DFT results

Task: estimate the r2SCAN+rVV10 result for AgAl [P63/m] (remark: doubtful).
Answer: electronic DOS in a window of about ±0.4 eV centered on the Fermi energy 0.180 states/eV per atom

Task: estimate the DFT (PBEsol) result for a gold dopant on a mercury site (next to 4 Se) in Cs$_{2}$Hg$_{3}$Se$_{4}$ [C2/m] (1 of 12 replaced).
Answer: net spin magnetic moment per cell 0.987 Bohr magnetons and max. atomic spin moment m$_{s}$ 0.188 Bohr magnetons

Q: What does DFT (PBEsol) give for a neutral Te-on-Pb antisite (site 2 of 2) in Pb2TeO5 [P-1] (32-atom cell, from the pure elements)?
A: The formation energy E$_{f}$ is -0.1 eV.

Task: estimate the HISS result for a (110) slab of potassium hexafluorozirconate [C2/c] (t$_{film}$ = 11.3 Å).
Answer: calculated smallest direct gap 9.052 eV

Task: estimate the r2SCAN meta-GGA result for a neutral copper-on-iridium antisite in Mg$_{4}$IrCu$_{3}$ [P4/mmm] (32-atom supercell, referenced to the pure elements).
Answer: formation energy E$_{f}$ 0.8 eV

Q: What does r2SCAN meta-GGA give for a substitutional calcium dopant (12-fold site) in beta-tungsten (1 of 32 replaced)?
A: The substitutional energy is 5.0 eV.

Q: What does r2SCAN meta-GGA give for InGa3AlP4Sb [Pm]?
A: The volume per atom is 23 Å³ per atom.

Task: estimate the DFT (PBEsol) result for Ag$_{2}$In$_{9}$Pb [C2/m] (pair in the far arrangement) (remark: doubtful: the k-mesh, or the interpolation on it, may be too coarse).
Answer: defect pairing energy (negative when pairing is favourable) -0.045 eV

Q: What does PET-OMat-S+D3(BJ) (machine-learned potential) give for vacancy-ordered double perovskite rubidium hexabromotitanate(IV)?
A: The bulk modulus K is 14 GPa.

Task: estimate the DFT (PBEsol) result for a neutral yttrium-site vacancy (site 1 of 2) in CaY$_{3}$Si$_{8}$ [P$\bar{4}$m2] (24-atom supercell, referenced to the pure elements) (remark: doubtful).
Answer: formation energy E$_{f}$ 2.9 eV

Q: What does HSE12s give for the (100) surface of ScZr2Ni2 [P4/mbm] (7.3 Å film)?
A: The electronic DOS in a window of about ±0.2 eV centered on the Fermi energy is 0.714 states/eV per atom.

Task: estimate the r2SCAN meta-GGA result for a silicon dopant on a germanium site (site 1 of 2) in YGe$_{2}$NbO$_{8}$ [I$\bar{4}$m2] (1 of 8 replaced) (remark: doubtful).
Answer: substitutional energy -3.6 eV